Computed values

Calculations on the (011) surface of Y6IrI10 [P-1] (ending in I over I (out of YI), I, Y (out of YI), Y and Y) with r2SCAN+rVV10 yield a surface energy γ of 0.2 J/m2. With r²SCAN, we obtain for the vacancy–tin complex (V(In)–Sn(In)) in bixbyite In2O3 [No. 206] (remark: the host may rearrange around Sn_In–v_In(+1)) a (−2/+1) defect level above the top of the valence band of 1.04 eV.